DFT results

crystal; symmetry; system; functional; remark; result
ZrN (zirconium mononitride); No. 225; vacancy-assisted Cu migration, substitutional on the N site, paired with V_N; PBEsol on r2SCAN geometries; the same calculation in r2SCAN missed its lab check; activation energy of diffusion at a fixed vacancy concentration 2.98 eV
gaseous SnH3Ph; -; name: trihydrido(phenyl)tin; ωB97M-V without VV10//ωB97X-D3(BJ); not checked against measurements; orientationally averaged static electronic polarizability 16.6 Å3
asymmetric 46.8° grain boundary (1 -12 8)/(14 -3 2) (Σ19) in fcc Cu; -; -; LAK + Landauer transport; the same calculation in r2SCAN missed its lab check; "resistance-area product 0.127 fΩ m²; mean probability of electron backscattering into the (1 -12 8) grain for incidence from that grain 14.0 %; mean probability of electron backscattering into the (14 -3 2) grain for incidence from that grain 11.3 %; G/A (Landauer) 0.9986 ×10¹⁵ S/m²"
cubic diamond (carbon); -; Au on a lattice site, charge state -1, 2 unpaired electrons, free-carrier scattering neglected, defect concentration 1 × 10²⁰ cm⁻³; HSE06 (partly with r2SCAN force constants) + T-matrix and Boltzmann transport; "the same calculation in r2SCAN missed its lab check on dopants that give free carriers; leaves out scattering by the defect's spin or reorientation; rough, as its spin state depends on the k-points"; "mode-averaged phonon scattering rate at 4 THz due solely to defect-induced mass disorder 31 ns⁻¹; mode-averaged phonon scattering rate at 6 THz due solely to defect-induced mass disorder 1600 ns⁻¹; mode-averaged phonon scattering rate at 8 THz due solely to defect-induced mass disorder 230 ns⁻¹; mode-averaged phonon scattering rate at 12 THz due solely to defect-induced mass disorder 75 ns⁻¹; mode-averaged phonon scattering rate at 16 THz due solely to defect-induced mass disorder 55 ns⁻¹; mode-averaged phonon scattering rate at 24 THz due solely to defect-induced mass disorder 75 ns⁻¹"
amorphous GaZnO_x (Ga/Zn = 2/1); -; "O atom (bonded to 3 Ga and 1 Zn; 3.91 Å from the defect) at interstitial H (charge -1; as a hydroxyl; nearest metals Zn at 2.4 Å, Zn at 2.5 Å, Zn at 2.6 Å, Zn at 2.8 Å and Ga at 2.8 Å)"; HSE06 on r2SCAN geometries; "such values missed their lab check; a learned potential made the glass; metals trap two of the electrons, and in HSE06 such forms are almost never as stable as charge +1; includes a lasting rearrangement of the glass"; oxygen-17 quadrupolar coupling C_Q -3.50 MHz
Ta4N5; I4/m; Ag on N's site, the lowest of the inequivalent sites, rich limits set by the pure elements or spontaneous vacancies, ignoring other compounds; optB86b-vdW on r2SCAN geometries; not checked against measurements; "defect formation energy of dissolved Ag, Ta-rich chemical potentials, bulk Ag reference 2.70 eV; defect formation energy of dissolved Ag, N-rich chemical potentials, bulk Ag reference 4.74 eV"
β-Si3N4(0001) with 6.0 OH and 6.0 NH per nm²; -; (1-ethyl-1,4-cyclohexadiene)(ethylbenzene)ruthenium adsorbed, 1.50 nm² cell; transition-state theory on rev-vdW-DF2//r2SCAN+rVV10; "not checked against measurements; the slab has a lower form"; "Arrhenius activation energy for molecular desorption (250 °C) 0.63 eV; log10 of the molecular desorption rate constant in s⁻¹ at 150 °C 10.8; log10 of the molecular desorption rate constant in s⁻¹ at 250 °C 12.3"
2H-aluminium nitride; -; O interstitial, charge 0, atom: O with 1 N at 1.47 Å and 2 Al at 1.73 to 1.83 Å, part of the defect; r2SCAN ΔSCF; such values missed their lab check; "O 1s core-level shift with respect to O_N in the +1 charge state -1.26 eV; O 1s initial-state CLS vs. O_N (q = +1) -1.36 eV; final-state component of the O 1s CLS (vs. O_N with q = +1) 0.10 eV"
non-crystalline Al2O3 with 7.2 surface OH groups per square nanometer; -; inhibitor layer of 1,3-dimethylimidazol-2-ylidene (bound by IMe → IMe*), simulation cell cross-section 1.11 nm²; r2SCAN+rVV10; "this method missed its lab check on layers' densities and losses; one more molecule would fit; one patch of a glass that a learned potential made; the slab has a lower form"; saturation coverage θ_sat (filled until no sites remain or further molecules gain over 0.5 eV less than the first) 0.9 molecules per nm²
overlayer of SiH on Si-terminated NbSi2(10-12); -; cell cross-section 1.53 nm^2; r2SCAN+rVV10//rev-vdW-DF2; not checked against measurements; "E_f per adsorbate at 0.7 nm⁻² (average, referenced to SiH4(g) and H2(g)) -0.78 eV; E_f per adsorbate at 2.0 nm⁻² (average, referenced to SiH4(g) and H2(g)) -0.83 eV; E_f per adsorbate at 3.9 nm⁻² (average, referenced to SiH4(g) and H2(g)) -0.80 eV; E_f per adsorbate at 5.9 nm⁻² (average, referenced to SiH4(g) and H2(g)) -0.69 eV; E_f per adsorbate at 7.8 nm⁻² (average, referenced to SiH4(g) and H2(g)) -0.58 eV; E_f per adsorbate at 9.8 nm⁻² (average, referenced to SiH4(g) and H2(g)) -0.47 eV"
one Ga atom on free-standing monolayer 1T-SnS2 with two S vacancies, one in each face and as close as they can be; -; -; rev-vdW-DF2 on r2SCAN+rVV10 geometries; "the same calculation in r2SCAN+rVV10 missed its lab check; may not be converged"; "energy at the penetration transition state, referenced to the free atom -1.28 eV; energy relative to an adatom on the pristine sheet at the transition state for passing through 1.13 eV"
the reaction TiI4* + AlI2* → AlI3* + TiI3* on Al-terminated γ-TiAl(110); -; -; harmonic transition-state theory on RPBE//rev-vdW-DF2; "may include the slab's own magnetism; an adsorbed state has a lower form, perhaps behind a barrier; the path may rise further; a lower minimum lies just before the saddle; only an estimate, as no saddle converged; a reactant or product has no intact minimum; further bonds break past the saddle"; "log10 of the forward rate coefficient in s⁻¹ per surface site at 200 °C, for unit coverages of the reactants 8.8; log10 of the forward rate coefficient in s⁻¹ per surface site at 300 °C, for unit coverages of the reactants 9.4; log10 of the forward rate coefficient in s⁻¹ per surface site at 400 °C, for unit coverages of the reactants 9.8"
(110) silicon with a SiO2 overlayer; -; Si dangling bond (backed by three Si, a centre of the Pb family) near the interface, 0.7 Å into the Si from interface 2, total charge 0, reaction: Si• + HF → Si-F + H; LC-ωPBE; "one path at one site in one model; the released atom ends up bonded, not free; an end point may not be fully relaxed; more than one step, with one saddle converged; not checked against measurements"; transition-state energy relative to the isolated neutral dangling bond and gas-phase HF 1.36 eV
monoclinic hafnium dioxide; No. 14; Ti interstitial, total magnetic moment 1 μB for q = +3 and 0 μB for q = +2; DD-r2SCAN; "the spin is unsure; a lower electronic state was found; the host also self-traps holes; such values missed their lab check"; "vertical transition energy for radiative hole capture, initial charge state +2 2.75 eV; vertical excitation energy from the VBM to the defect level, initial charge state +3 4.73 eV"
bare Ru(0001) surface versus a methylated amorphous SiO2 surface used to model SiOCH, with 2.8 Si-CH3 and 1.4 OH per nm²; -; "initial uptake of bis(ethylcyclopentadienyl)ruthenium after the inhibitor iodoethane (100 Pa; a layer with a one-molecule gap in each cell wherever it stays), 10 Pa precursor partial pressure"; transition-state theory on optB88-vdW//r2SCAN+rVV10 (no better than guessing on published processes); "r2SCAN+rVV10 missed its lab check on sticking probabilities; first steps on ideal surfaces, not a film's selectivity; one patch of a glass that a learned potential made; the slab may have a lower form; this approach missed its lab check on selectivity; uptake on Ru(0001) may be too high; uptake on SiOCH may be too high"; "log10 of the Ru(0001)/SiOCH uptake rate ratio at 250 °C 14.7; log10 of the Ru(0001)/SiOCH uptake rate ratio at 350 °C 12.4"
dissociation of adsorbed Si2 into 2 Si adatoms on the Al-terminated Al3Ta(110) surface; -; -; harmonic transition-state theory on optB88-vdW//rev-vdW-DF2; the same calculation in rev-vdW-DF2 missed its lab check on barriers; "decadic logarithm of the forward rate coefficient in s⁻¹ at 200 °C 5.3; decadic logarithm of the forward rate coefficient in s⁻¹ at 300 °C 6.6; decadic logarithm of the forward rate coefficient in s⁻¹ at 400 °C 7.6; log10 of the reverse reaction rate per site in s⁻¹ at unit coverages and 300 °C 12.1"
otherwise H-covered Si(001)-2×1; -; reaction GeCl4(g) → GeCl3* + Cl* (dissociative adsorption) at the two atoms of one dimer (bare Si and bare Si), 2.36 nm² cell; HSE06-D3(BJ)//r2SCAN+rVV10; not checked against measurements; "adsorption energy of the reactant before it reacts (negative values mean binding) -0.58 eV; energy of the product relative to the separated reactants -3.53 eV"
gas-phase reaction Si(OtBu)4 → Si(OtBu)3 + OtBu; -; -; a collision-limit estimate on ωB97M-V//PBE0-D3(BJ); not checked against measurements; "upper limit of log10 k∞ (k∞ in s⁻¹) at 200 °C -38.2; upper limit of log10 k∞ (k∞ in s⁻¹) at 300 °C -27.7; upper limit of log10 k∞ (k∞ in s⁻¹) at 400 °C -20.4"
non-crystalline InGaZnO4; -; "O atom (bonded to 1 In, 1 Ga and 1 Zn; to 1 In, 2 Ga and 1 Zn without the defect; 2.78 Å from the defect) at an O vacancy holding one H (charge -1; as H on metal; the missing O was bonded to 3 In and 1 Ga; nearest metals In at 2.1 Å, In at 2.3 Å, Ga at 2.4 Å, In at 2.6 Å and Ga at 3.7 Å)"; r²SCAN; "not checked against measurements; a learned potential made the glass; metals trap two of the electrons, and in HSE06 such forms are almost never as stable as charge +1; without the cell's charged background, about 0.2 eV higher per unit of positive charge; with the core hole its sign may differ"; "initial-state chemical shift of the O 1s binding energy from its mean in the defect-free film -0.04 eV; O 1s binding energy shift in the initial-state approximation, relative to the same atom without the defect -0.57 eV"
interstitial C at the coincidence interface of tetragonal MoSi2(110) with Ru(0001); -; interfacial solute density of one atom per 1.24 nm², 7:19 surface cells in coincidence at 4.2°, ruthenium layer strained by 1.6% and 1.3%; r²SCAN; "this method missed its lab check; an idealized interface, with no sites tried inside the Ru; the conductor would break within itself first"; "change in ideal work of separation per segregant atom, Rice-Wang thermodynamic model, segregant on the Ru fracture surface (negative if embrittling) -1.04 eV; change in the Griffith work of interfacial separation due to the solute (solute on the Ru fracture surface) -0.13 J m-2"
clean TiN(100) surface; -; reaction MoOF4 → MoOF3* + F*, simulation cell cross-section 1.16 nm²; RPBE//r2SCAN+rVV10; not checked against measurements; energy change of reaction from isolated reactants to adsorbed products -3.05 eV
the reaction H2O* → OH* + H* on Ru/Si-terminated CsCl-type RuSi(110); -; -; RPBE//rev-vdW-DF2; not checked against measurements; reaction energy relative to isolated adsorbed species, without coadsorbate interactions -0.17 eV
gaseous SiCl2(SMe2); -; name: dichloro(dimethyl sulfide)silicon; ωB97M-V without VV10//ωB97X-D3(BJ); -; electric dipole moment 5.14 D
Mg-V co-doped h-BN-like AlN (16.7% Mg, 8.33% V of cation sites), constrained to be planar; -; fully relaxed, single Al36Mg8V4N48 SQS; r²SCAN; not checked against measurements; "a 3.343 Å; unit-cell edge c 4.160 Å"
CoCl2(10-14); -; reaction CoBr* + Cl* → Co vacancy + CoClBr(g) at a top Co atom (originally bonded to 5 Cl), 1.49 nm² cell; RPBE//r2SCAN+rVV10; not checked against measurements; E_des of the etch product 0.80 eV
TiCl4/Si0.5Ge0.5(100)-p(2×2), bare surface, buckled dimers; -; molecularly adsorbed at 0.82 per nm²; r2SCAN+rVV10; "this method missed its lab check; partly dissociated, with a bond stretched by over 18%; one random arrangement of the alloy; at best metastable, as a reacted form is lower in r2SCAN+rVV10"; electronic adsorption energy ΔE_ads, exothermic negative -1.60 eV
amorphous InZnO_x (In/Zn = 5/1); -; "O atom (neighbours In at 2.05 Å (which has 5 O), In at 2.20 Å (5 O), In at 2.23 Å (6 O); 2.36 Å from the defect) at an O vacancy (charge +1; the missing O was bonded to 3 In; nearest metals In at 1.9 Å, In at 2.0 Å, In at 2.1 Å, In at 3.5 Å and In at 3.8 Å)"; HSE06 on r2SCAN geometries; "not checked against measurements; a learned potential made the glass; it may ionize in a larger cell; this form is never the stable one in HSE06"; "isotropic hyperfine interaction constant of the ¹⁷O nucleus -60.8 MHz; smallest-magnitude principal component of the oxygen-17 hyperfine interaction -53.7 MHz; intermediate-magnitude principal value of the ¹⁷O hyperfine tensor -53.9 MHz; oxygen-17 principal hyperfine parameter A of largest magnitude -74.7 MHz"
the gas-phase dissociative electron attachment e⁻ + HO2 → O2 + H⁻; -; parent molecule: hydroperoxyl radical; PBE0-D3(BJ)//ωB97X-D3(BJ); not checked against measurements; thermodynamic threshold (T = 0 K) 1.34 eV
interstitial H in amorphous In-Ga-Zn oxide (In:Ga:Zn = 2:1:1); -; 171-atom sample no. 7; HISS; "a learned potential made the glass; not checked against measurements"; "+1/-1 charge-state transition level measured downward from the CBM (each charge at its preferred site, non-hydride configurations excluded at -1) -0.60 eV; Ec − E(+1/-1), lowest-energy site for each charge state -0.27 eV"
elementary step *N(CH3)2 → *CH3NCH2 + *H on the Si/Ti-terminated (131) facet of TiSi2 (C54 structure, a < b < c); -; -; rev-vdW-DF2; not checked against measurements; reaction energy relative to isolated adsorbed species, without coadsorbate interactions -0.03 eV
isolated Ne⁰–Rb⁰ atom pair; -; head-on impact, CM-frame energies, lowest electronic state obtained; scalar-relativistic PBE0; not checked against measurements; "r_min(E = 1000 eV) 0.4566 Å; r_min(E = 3000 eV) 0.2984 Å"
clean NiAl(110) surface; -; "C atom (bonded to 2 H and 2 C; one of 2 alike) of intact adsorbed BuSH, surface coverage 1.08 nm⁻²"; PBEsol ΔSCF on r2SCAN+rVV10 geometries; "not checked against measurements; the hole is probably overscreened in this small cell"; core-level C 1s binding-energy shift (relative to C bonded to 2 H and 2 C in gaseous BuSH, 1.52 and 1.53 Å from its heavy neighbours, after adding the adsorbate-free surface's work function) -0.81 eV